Calculated properties

compound	case	method	remark	intensity-weighted band centre (harmonic) [cm⁻¹]
otherwise H-covered Si(001)-2×1	band of the antisymmetric deformation of SiH3 bonded to Si (mixed with the antisymmetric deformation of SiH3 bonded to Ge; 2 modes per cell) at the reacting site after the step Si2H6(g) → SiH3* + SiH3* (at neighbouring atoms of two dimers in one row (bare Si and bare Ge)), 2.4 nm² cell	DFT (PBEsol)	the product may have lower forms	891